DFT results

compound & system & method & Co–C distance to the 4 nearest C neighbors [Å] & stretching force constant between cobalt and each of its 4 nearest carbon atoms [eV/Å²] & Co–Si distance to the 6 nearest Si neighbors [Å] & stretching force constant between cobalt and each of its 6 nearest silicon atoms [eV/Å²] \\
\hline
3C-SiC & cobalt interstitial ($\mathrm{Co_{i}}$), charge -1 & r²SCAN & 2.00 & 10.2 & 2.24 & 4.9 \\